Calculated properties

| formula | symmetry | system | functional | mean atomic volume [Å³/atom] |
|---|---|---|---|---|
| InFe2Y2 | Cmmm, orthorhombic | (010)-plane biaxial strain: -0.8% | DFT (r2SCAN) | 20.6 |